Simulation summary

When a freestanding sheet of SnSeTe (+1% in-plane biaxial strain) is calculated with HSE06, the ionization potential is 5.92 eV.

In the lab, TaSe2 (P63/mmc) shows a band gap of 0 eV (2H, a metal, no gap). When 2Ha-tantalum(IV) selenide is calculated with r2SCAN, the calculated band gap is 0.00 eV.

We ran PET-OMAD-S (machine-learned potential) on CaVCrB6 (space group No. 44) (biaxially strained by -1.6% in the (001) plane) and found that its energy relative to the unstrained cell is 5.970 meV/atom and its mean in-plane stress, positive in tension is -6.593 GPa.

We ran r2SCAN on Hf2V3N5 (space group P-6m2) and found that its formation energy is -1.32 eV/atom.

We ran rev-vdW-DF2 on BaCu2Bi4 (space group No. 65) (biaxially strained by -0.8% in the (010) plane) and found that its calculated band gap is 0.00 eV.

When ReHfSe4 (space group No. 65) is calculated with r2SCAN, the density is 7.970 g/cm³, the mean distance to the nearest neighbour is 2.533 Å, the lattice constant a is 8.703 Å, the lattice constant b is 8.727 Å, the lattice constant c is 3.734 Å and the mean distance from the Hf site to its 6 nearest neighbours is 2.630 Å.

When VZrPt2S8 (space group No. 156) is calculated with LDA, the density of states within about 0.4 eV of the Fermi level is 0.308 states/eV per atom, the spin polarisation near the Fermi level is 56.84 % and the largest spin moment on one atom is 1.237 μB.

We ran MACE-MPA-0+D3(BJ) (machine-learned potential) on Mg2SnSiN4 (space group I-42m) and found that its lowest optical phonon at the zone centre (negative if imaginary) is 179.1 cm⁻¹.